ZnO (P63mc) with P on 6.25% of the Zn sites (2.6×10²¹ cm⁻³) (periodic array of neutral dopants, at the undoped r2SCAN lattice, site symmetry m, no spin-orbit coupling) was studied in DFT (r2SCAN) (remark: not checked against measurements), where its Fermi energy measured from the bottom of the conduction band for rigid filling of the undoped host bands with as many electrons equals 1.769 eV and its rigid-band density of states at the Fermi level of the undoped host at the same electron concentration equals 3.3e+21 per eV per cm³.

wurtzite-phase CdS (P6_3mc) with an I concentration of 2.8×10²⁰ cm⁻³ (1.39% of the S sites) (non-SOC calculation, ordered array of charge-neutral dopants, undoped r2SCAN+rVV10 cell parameters) was studied in DFT (r2SCAN) (remark: not checked against measurements), where its Fermi level position above the CBM (pristine host, same electron density, compensating jellium) equals 0.680 eV.